DFT results

rev-vdW-DF2 run on pristine (0001) facet of Co, ordered monolayer of the carboxylic acid C13H23F3O2 (R-COOH → RCOO* + ½ H2, R = 12,12,12-trifluorododecyl), 3.81 molecules per nm², 1 per cell (remark: this kind of calculation missed its lab check; such tilts were far too large) finished: tilt of the tails from the surface normal = 46 degrees
rev-vdW-DF2 run on pristine (111) facet of Au, ordered monolayer of the phosphonic acid C7H9O3P (R-PO(OH)2 → RPO3H* + ½ H2, R = benzyl), 3.43 molecules per nm², 1 per cell (remark: this kind of calculation missed its lab check; such tilts were far too large; without the herringbone reconstruction) finished: tilt of the tails from the surface normal = 66 degrees
rev-vdW-DF2 run on bare Ir(111), ordered monolayer of the carboxylic acid C12H24O3 (R-COOH → RCOO* + ½ H2, R = 11-hydroxyundecyl), 5.24 molecules per nm², 1 per cell (remark: this kind of calculation missed its lab check; such tilts were far too large) finished: tilt of the tails from the surface normal = 29 degrees
rev-vdW-DF2 run on pristine (111) facet of Ni, ordered monolayer of the carboxylic acid C12H24O2 (R-COOH → RCOO* + ½ H2, R = undecyl), 4.81 molecules per nm², 1 per cell (remark: this kind of calculation missed its lab check; such tilts were far too large) finished: tilt of the tails from the surface normal = 35 degrees